Computed values

Q: What does r2SCAN+rVV10 give for Ba2 Cu1 I2 Se2 (I4/mmm, no. 139)?
A: The density of states at the Fermi level with spin-orbit coupling is 0.17 per eV per atom.

Q: What does r2SCAN+rVV10 give for As1 Ba1 Mg1 Sb1 Sr1 (Cmc2<sub>1</sub>, no. 36)?
A: The m*<sub>h</sub>,a is 0.52 m_0, the hole effective mass along the b axis is 0.66 m_0 and the m<sub>h</sub>* along c is 1.5 m_0.